Compound, System, Method, Remark, net growth per cycle (GPC) of Al at 400 °C [atoms/nm²], net growth per cycle (GPC) of Ni at 400 °C [atoms/nm²]
"thermal ALD of NiAl on Al-terminated NiAl(100) from Ni(CH2CHCH2)2, then AlH3(N(CH3)3)", "doses: 10 Pa for 2 s then 100 Pa for 10 s, with 5 s purges", a mean-field microkinetic model on rev-vdW-DF2 (worse than guessing on published processes), "this model missed its lab check; growth from the precursor alone may be false; the model has no sink for the precursor's carbon, so any that stays limits growth; saturation is unsure, as dense layers rebuild the surface; by-products leave only because the model's crowding weakens their binding; the cycles deposit an excess of the co-reactant's metal, off the film's composition, with solid AlN favoured; the co-reactant alone keeps depositing its own metal; the cycles swing, perhaps falsely, and their mean is taken", 2.5e+06, 1.0